According to r2SCAN+U, the (01-11) surface of Ba3Ta2VO9 [P-3m1] (ending in Ta2VO6 over Ba3O3 and, on the other side, ending in Ba3O3 over Ta2VO6) (remark: The ionisation energy lies outside the usual range, so it may be wrong) has an average surface energy of the two slab faces of 1.29 J m⁻² and an average of the principal surface stresses (mean of both faces, tension positive) of 1.9 N/m.
According to r2SCAN, YRu2Zn20(110) [#227] (terminated by 4.5 Zn (out of 5 Zn) over 2 Zn and, on the other side, terminated by 0.5 Zn (out of 5 Zn) over YRuZn5, 5 Zn and 2 Zn) has an average surface energy of the two slab faces of 1.40 J m⁻² and an average of the principal surface stresses (mean of both faces, tension positive) of 1.0 N/m.
According to r2SCAN, the (0001) surface of Hf6PtAl2 [P-62m] (ending in Hf3Al2 over Hf3Pt and, on the other side, ending in Hf3Pt over Hf3Al2) has an average surface energy of the two slab faces of 2.07 J m⁻² and an average of the principal surface stresses (mean of both faces, tension positive) of 2.0 N/m.
At the r2SCAN level, Cu6Zn3Sn3Se4S8(20-1) [#8] (terminated by Cu2SeS (out of Cu6Se4S2) over Zn3Sn3S6 and, on the other side, terminated by Cu4Se3S (out of Cu6Se4S2) over Zn3Sn3S6) shows an average surface energy of the two slab faces of 0.47 J m⁻² and an average of the principal surface stresses (mean of both faces, tension positive) of 0.9 N/m.
At the r2SCAN level, Cr3Co(111) [#223] (terminated by 3 Cr over Co and, on the other side, terminated by Co over 3 Cr) shows an average surface energy of the two slab faces of 2.55 J m⁻² and an average of the principal surface stresses (mean of both faces, tension positive) of -0.6 N/m.
According to r2SCAN, Li4TaO5(100) [#87] (terminated by Li over O and, on the other side, terminated by LiO over TaO) has an average surface energy of the two slab faces of 0.62 J m⁻² and an average of the principal surface stresses (mean of both faces, tension positive) of 0.5 N/m.
According to r2SCAN, BaPtAsO6(10-11) [#149] (terminated by O over O and Pt and, on the other side, terminated by 2 O over As) has an average surface energy of the two slab faces of 0.74 J m⁻² and an average of the principal surface stresses (mean of both faces, tension positive) of 0.2 N/m.
According to r2SCAN, Na3SbO3(310) [#217] (terminated by Na (out of NaO) over O (out of NaO), Sb, Na (out of NaSb), a half-occupied layer of Na2O2, O, Na (out of NaO), Na (out of NaO), O (out of NaO), O (out of NaO) and O and, on the other side, terminated by Na (out of NaO) over Na (out of NaO), O (out of NaO), O (out of NaO), a half-occupied layer of Na2O2, Sb (out of NaSb), Na (out of NaO), O (out of NaO) and Sb) has an average surface energy of the two slab faces of 0.39 J m⁻², an energy of the lowest unoccupied surface state below the CBM of 0.39 eV and an average of the principal surface stresses (mean of both faces, tension positive) of 0.2 N/m.
At the r2SCAN level, phenacite-type Li2MoO4(10-11) (terminated by O over Li, Mo, O, Li (out of LiO) and 2 O and, on the other side, terminated by O (out of LiO) over Li, Li, O, Mo, O, O and O) shows an average surface energy of the two slab faces of 0.55 J m⁻², an occupied surface-state level above the bulk VBM of 0.94 eV and an average of the principal surface stresses (mean of both faces, tension positive) of -0.3 N/m.
At the r2SCAN level, heazlewoodite-type Ni3Se2(11-20) (terminated by a half-occupied layer of Ni over 2 Se and, on the other side, terminated by a half-occupied layer of Ni over 2 Ni) shows an average surface energy of the two slab faces of 1.11 J m⁻² and an average of the principal surface stresses (mean of both faces, tension positive) of -0.1 N/m.
According to r2SCAN, VW2Al(111) [#40] (terminated by 2 Al over 2 W and, on the other side, terminated by VW over VW and 2 W) has an average surface energy of the two slab faces of 3.02 J m⁻² and an average of the principal surface stresses (mean of both faces, tension positive) of 3.3 N/m.
According to r2SCAN, Heusler Co2NbSn(100) (terminated by NbSn over 2 Co and, on the other side, terminated by 2 Co over NbSn) has an average surface energy of the two slab faces of 2.16 J m⁻² and an average of the principal surface stresses (mean of both faces, tension positive) of 3.0 N/m.